{"compound": "SiMe2(NMe2)2 adsorbed on hydroxylated anatase TiO2(001), with 4.7 terminal OH per nm²", "system": "coverage 0.78 per nm², intact", "method": "r²SCAN+rVV10", "remark": "the real surface's reconstruction is left out; at best metastable, as a reacted form is lower in r2SCAN+rVV10", "adsorption-induced deformation energy of the surface [eV]": 0.74, "E(adsorbate in adsorbed geometry) − E(relaxed free adsorbate) [eV]": 0.34, "interaction energy (E_int) of the distorted fragments, adsorbate and surface [eV]": -2.05, "nonlocal dispersion component of E_ads [eV]": -0.62}
{"compound": "gaseous BMe2(NEtMe)", "system": "name: (ethylmethylamino)dimethylborane", "method": "ωB97M-V without VV10//ωB97X-D3(BJ)", "electric dipole moment [D]": 1.30}
{"compound": "gas-phase dissociative electron attachment e⁻ + SiF2(SMe) → SiF(SMe)⁻ + F", "method": "ωB97M-V//ωB97X-D3(BJ)", "remark": "not checked against measurements", "thermodynamic energy threshold E_thr at 0 K [eV]": 4.02}
{"compound": "gas-phase reaction MoO2(tBu-amd)2 + NH3 → MoO2(NH2)(tBu-amd) + HtBu-amd", "system": "tBu-amd: N,N'-di-tert-butylacetamidinato", "method": "ωB97M(2)//PBE0-D3(BJ)", "remark": "not checked against measurements; the barrier from the reactants' complex may be much higher", "single-step enthalpy of the transition state relative to separated reactants at 298 K [kJ mol⁻¹]": 77.6}
{"compound": "free-standing (001) slab of monoclinic (P21/c) ZrO2 with 4 cation layers", "system": "in-plane lattice relaxed, with areas as cut, bare", "method": "r²SCAN+rVV10", "remark": "not checked against measurements; the film left that phase as it relaxed, and what it became depends on the search", "average Bader charge on the cations of cation plane 1, counting inwards from the surface (mean of the two sides) [e]": 2.62, "average Bader charge on the cations of cation plane 2, counting inwards from the surface (mean of the two sides) [e]": 2.65}
{"compound": "[CrO3Cl2]²⁻ dissolved in water", "system": "trigonal bipyramidal, singlet", "method": "ωB97M-V/SMD//B3LYP-D4 with no outer waters", "Cr IAO atomic charge [e]": 1.31, "mean IAO charge of the coordinated chlorine atoms [e]": -0.69, "average IAO charge per oxo ligand [e]": -0.65}
{"compound": "amorphous In-Ga-Zn oxide (In:Ga:Zn = 1:1:2)", "system": "In atom (bonded to 6 O at 2.09 to 2.34 Å), defect-free, quenched sample 1", "method": "HSE06 on r²SCAN geometries", "remark": "such values missed their lab check, which had only other elements; a learned potential made the glass", "¹¹⁵In quadrupole coupling C_Q (eQV_zz/h) [MHz]": -154}
{"compound": "F diffusion toward the bulk at the Si-terminated TaSi2(10-12) surface", "system": "1.0 F atoms/nm², from its most stable site on the surface to that up to 2.15 Å deep", "method": "RPBE + harmonic transition-state theory on rescaled rev-vdW-DF2 geometries and vibrations", "remark": "not checked against measurements", "rate constant at 200 °C expressed as log₁₀(k/s⁻¹)": -26.2, "rate constant at 300 °C expressed as log₁₀(k/s⁻¹)": -19.5, "rate constant at 400 °C expressed as log₁₀(k/s⁻¹)": -14.8}
{"compound": "adsorbed MoI4 + adsorbed H → adsorbed MoI3 + adsorbed HI on Si-terminated Mo5Si3(110)", "method": "r²SCAN+rVV10//rev-vdW-DF2", "remark": "the same calculation in rev-vdW-DF2 missed its lab check; only an estimate, as no saddle converged", "ETS − EIS, with the reactants adsorbed separately as the initial state [eV]": 1.39}
{"compound": "amorphous indium gallium oxide with an atomic In:Ga ratio of 1:1", "system": "In atom (bonded to 6 O; to 7 O without the defect; 2.24 Å from the defect) at an O vacancy (charge +2; the missing O was bonded to 4 In; nearest metals In at 2.1 Å, In at 2.2 Å, In at 2.5 Å, In at 2.7 Å and Ga at 3.7 Å)", "method": "r2SCAN meta-GGA", "remark": "not checked against measurements; a learned potential made the glass; without the cell's charged background, about 0.2 eV higher per unit of positive charge; with the core hole its sign may differ", "ΔEB(In 1s, initial state) with respect to the pristine-film In average [eV]": -0.09, "defect-induced initial-state shift in the In 1s binding energy of the same atom [eV]": -0.31}
{"compound": "bare Ru(0001) substrate", "system": "ordered monolayer of the phosphonic acid C4H11O3P (R-PO(OH)2 → RPO3* + H2, R = butyl), 4.54 molecules per nm², 2 per cell", "method": "rev-vdW-DF2", "remark": "this kind of calculation missed its lab check; such changes were mostly too negative", "work-function modification Δϕ due to the coating [eV]": -1.24}
{"compound": "bond scission of adsorbed CH2CCHCCH that gives CHCCHCCH* and H* on molybdenum (110)", "method": "RPBE//rev-vdW-DF2", "forward barrier Ea,fwd, referenced to the adsorbed reactant [eV]": 0.23, "energy of the activated complex relative to the reactant in the gas phase [eV]": -4.23}
{"compound": "In-Ga-Zn oxide (amorphous, 4:1:1 metal atomic ratio)", "system": "O atom (neighbours Ga at 1.86 Å (which has 4 O), In at 2.10 Å (5 O), In at 2.20 Å (6 O); 2.3 Å from the defect) at interstitial H (charge 0; as H on metal; nearest metals In at 2.2 Å, In at 2.6 Å, Ga at 2.6 Å, In at 2.7 Å and In at 3.0 Å)", "method": "HSE06 on r²SCAN geometries", "remark": "a learned potential made the glass; the structure isn't a minimum in HSE06; this form is never the stable one in HSE06", "¹⁷O Fermi contact term [MHz]": -20.3, "oxygen-17 principal hyperfine parameter A of smallest magnitude [MHz]": -8.8, "principal ¹⁷O HFCC (middle in magnitude) [MHz]": -9.3, "¹⁷O hyperfine principal value (largest in magnitude) [MHz]": -42.8}
{"compound": "gaseous AlMeCl", "system": "name: chloro(methyl)aluminium", "method": "r²SCAN-D4//ωB97X-D3(BJ)", "IE_ad [eV]": 7.06}
{"compound": "OH-terminated amorphous HfO2 (6.7 OH nm⁻²)", "system": "reaction C4H7O2* + H* → C3H8 + CO2* at a full inhibitor layer of butanoic acid (bound by nPrCOOH + OH* → C4H7O2* + H2O; 5.0 per nm²), 1.19 nm² cell", "method": "transition-state theory on optB88-vdW//r²SCAN+rVV10", "remark": "r2SCAN+rVV10 missed its lab check on layers' densities and losses; one patch of a glass that a learned potential made; with estimated vibrations", "log10(kf/s⁻¹) at 250 °C": -14.3}
{"compound": "amorphous InGaZnO4 (a-InGaZnO4)", "system": "O atom (neighbours Ga at 1.86 Å (which has 4 O), Zn at 1.98 Å (4 O), Zn at 2.24 Å (4 O), In at 2.25 Å (5 O); 2.43 Å from the defect) at an O vacancy (charge +2; the missing O was bonded to 2 In, 1 Ga and 1 Zn; nearest metals Ga at 2.1 Å, In at 2.4 Å, Zn at 2.6 Å, In at 2.8 Å and Zn at 3.2 Å)", "method": "r²SCAN ΔSCF", "remark": "not checked against measurements; a learned potential made the glass; includes a lasting rearrangement of the glass; without the cell's charged background, about 0.2 eV higher per unit of positive charge", "O 1s core-level shift (CLS) from the mean O binding energy in the pristine film [eV]": 0.65}